Calculated properties

PW91 run on (111) fcc Co surface, thickness t = 16.0 Å finished: net magnetic moment = 1.6 μB/atom
r2SCAN+rVV10 run on (100) rutile O2V surface, thickness t = 6.8 Å finished: net magnetic moment = 0.3 μB/atom
PBEsol run on ordered MnSe0.5Te0.5 (R3m) (remark: not the ground state) finished: net magnetic moment = 2.4 μB/atom
optB86b-vdW run on FeNi, (110) film, ~9 Å thick ({100} of the parent cubic lattice), outermost Fe replaced by Ru finished: net magnetic moment = 1.4 μB/atom
SCAN run on CaCrO6ReSr (F-43m) (remark: doubtful) finished: net magnetic moment = 0.1 μB/atom
r²SCAN run on NiIr3 (Pm-3m) finished: net magnetic moment = 0.6 μB/atom
PBEsol run on Fe3CoPdNi (Cm) finished: net magnetic moment = 1.7 μB/atom
PBEsol run on CoRu, (001) film, thickness ≈ 12 Å finished: net magnetic moment = 0.4 μB/atom
LDA run on CdCl2-type NiCl2 (R-3m), sheet, 4 layers finished: net magnetic moment = 0.7 μB/atom
r²SCAN run on (001) rock-salt EuO surface, thickness t = 9.9 Å finished: net magnetic moment = 3.5 μB/atom
rev-vdW-DF2 run on Cl6CrTi (C2), sheet, layer count 2 finished: net magnetic moment = 0.5 μB/atom
LDA run on (110) B2 CoFe surface, thickness t = 7.9 Å finished: net magnetic moment = 2.2 μB/atom